Task: estimate the r2SCAN+rVV10 with independent particles and HSE06's gap, at 589 nm result for tetragonal Cl1 I1 Rb1 (I4/mmm, tetragonal) (gap: HSE06, wavelength: 589, thickness: 500).
Answer: n at 589 nm (for ħω < direct E_g) 2.07 and refractive-index anisotropy Δn at 589 nm (when below the direct energy gap) 1.062

Task: estimate the r2SCAN with independent particles and HSE06's gap, at 589 nm result for triclinic Br5 Ga1 Sn2 (P-1, triclinic) (gap: HSE06, wavelength: 589, thickness: 500).
Answer: n at 589 nm (for ħω < direct E_g) 2.45 and refractive-index anisotropy Δn at 589 nm (when below the direct energy gap) 0.090

Q: What does r2SCAN+rVV10 with independent particles and HSE06's gap, at 589 nm give for K2NaPO4 (I-4) (gap: HSE06, wavelength: 589, thickness: 500)?
A: The n at 589 nm (for ħω < direct E_g) is 1.55 and the refractive-index anisotropy Δn at 589 nm (when below the direct energy gap) is 0.001.

Task: estimate the r2SCAN+rVV10 with independent particles and HSE06's gap, at 589 nm result for orthorhombic Cs4 Se1 Te3 Zr1 (Pnma, orthorhombic) (gap: HSE06, wavelength: 589, thickness: 500).
Answer: n at 589 nm (for ħω < direct E_g) 2.26 and refractive-index anisotropy Δn at 589 nm (when below the direct energy gap) 0.065

Q: What does r2SCAN+rVV10 with independent particles and G0W0's gap, at 589 nm give for tetragonal B1 Ga1 Hg1 Se4 (I-4, tetragonal) (gap: G0W0, wavelength: 589, thickness: 500)?
A: The n at 589 nm (for ħω < direct E_g) is 2.94 and the refractive-index anisotropy Δn at 589 nm (when below the direct energy gap) is 0.035.

Task: estimate the r2SCAN with independent particles and HSE06's gap, at 589 nm result for tetragonal Ca1 N4 Si2 Sr1 (I-4, tetragonal) (gap: HSE06, wavelength: 589, thickness: 500).
Answer: n at 589 nm (for ħω < direct E_g) 2.14 and refractive-index anisotropy Δn at 589 nm (when below the direct energy gap) 0.043

Q: What does r2SCAN+rVV10 with independent particles and HSE06's gap, at 589 nm give for SbS2 (C2/m) (gap: HSE06, wavelength: 589, thickness: 500)?
A: The n at 589 nm (for ħω < direct E_g) is 3.35 and the refractive-index anisotropy Δn at 589 nm (when below the direct energy gap) is 0.951.

Task: estimate the r2SCAN with independent particles and HSE06's gap, at 589 nm result for tetragonal O23 Sb16 (P-421m, tetragonal) (gap: HSE06, wavelength: 589, thickness: 500).
Answer: n at 589 nm (for ħω < direct E_g) 2.22 and refractive-index anisotropy Δn at 589 nm (when below the direct energy gap) 0.061

Task: estimate the r2SCAN with independent particles and HSE06's gap, at 589 nm result for monoclinic Ge3 Li2 N4 O1 (Cm, monoclinic) (gap: HSE06, wavelength: 589, thickness: 500).
Answer: n at 589 nm (for ħω < direct E_g) 2.11 and refractive-index anisotropy Δn at 589 nm (when below the direct energy gap) 0.037

Q: What does r2SCAN with independent particles and HSE06's gap, at 589 nm give for orthorhombic I4 Na2 Sn1 (Fmmm, orthorhombic) (gap: HSE06, wavelength: 589, thickness: 500)?
A: The n at 589 nm (for ħω < direct E_g) is 2.49 and the refractive-index anisotropy Δn at 589 nm (when below the direct energy gap) is 0.294.

Q: What does r2SCAN with independent particles and HSE06's gap, at 589 nm give for CaCd(SeCN)4 (P-1) (gap: HSE06, wavelength: 589, thickness: 500)?
A: The n at 589 nm (for ħω < direct E_g) is 2.00 and the refractive-index anisotropy Δn at 589 nm (when below the direct energy gap) is 0.600.

Q: What does r2SCAN with independent particles and HSE06's gap, at 589 nm give for orthorhombic K2 P2 Sn1 (Ibam, orthorhombic) (gap: HSE06, wavelength: 589, thickness: 500)?
A: The n at 589 nm (for ħω < direct E_g) is 2.70 and the refractive-index anisotropy Δn at 589 nm (when below the direct energy gap) is 0.381.

Q: What does r2SCAN+rVV10 with independent particles and HSE06's gap, at 589 nm give for monoclinic Be1 Cl3 Li1 (C2/m, monoclinic) (gap: HSE06, wavelength: 589, thickness: 500)?
A: The n at 589 nm (for ħω < direct E_g) is 1.72 and the refractive-index anisotropy Δn at 589 nm (when below the direct energy gap) is 0.025.

Task: estimate the r2SCAN with independent particles and HSE06's gap, at 589 nm result for orthorhombic potassium cyanate (KOCN) (Ima2, orthorhombic) (gap: HSE06, wavelength: 589, thickness: 500).
Answer: n at 589 nm (for ħω < direct E_g) 1.60 and refractive-index anisotropy Δn at 589 nm (when below the direct energy gap) 0.209

Q: What does r2SCAN+rVV10 with independent particles and HSE06's gap, at 589 nm give for monoclinic Cl5 In1 Sn2 (P21/c, monoclinic) (gap: HSE06, wavelength: 589, thickness: 500)?
A: The n at 589 nm (for ħω < direct E_g) is 2.36 and the refractive-index anisotropy Δn at 589 nm (when below the direct energy gap) is 0.073.

Q: What does r2SCAN with independent particles and G0W0's gap, at 589 nm give for orthorhombic Br1 S1 Sc1 (Pmmn, orthorhombic) (gap: G0W0, wavelength: 589, thickness: 500)?
A: The n at 589 nm (for ħω < direct E_g) is 2.21 and the refractive-index anisotropy Δn at 589 nm (when below the direct energy gap) is 0.164.